DFT results

| formula | symmetry | functional | computed bandgap energy [eV] | measured |
|---|---|---|---|---|
| Ba2MgS3 | Pnma | DFT (r2SCAN) | 2.66 | - |
| Ti3B8O6N8 | P-3 | r²SCANh | 1.65 | - |
| W18O53(O2) | P-1 | DFT (r2SCAN) | 1.49 | - |
| YVO4 | I41/amd | DFT (r2SCAN) | 3.34 | band gap 3.5 eV |
| TlGaO2 | R32 | hybrid DFT (HSE06) | 3.32 | - |
| Ga4As2O9 | P2/m | DD-RSH-CAM with spin-orbit coupling | 5.49 | - |
| BaTaF6 | R-3 | hybrid DFT (HSE06) | 2.36 | - |
| Sc2O2Te | I4/mmm | r²SCAN+rVV10 | 0.33 | - |